Computed values

Compound; Symmetry; System; Functional; Remark; Maximum zone-center phonon frequency (no LO-TO splitting) [cm^-1]
Al₂AgCuCo₄; Cmmm, No. 65; +4.5% (001) biaxial strain; PET-OMat-S (machine-learned potential); without LO-TO splitting; 347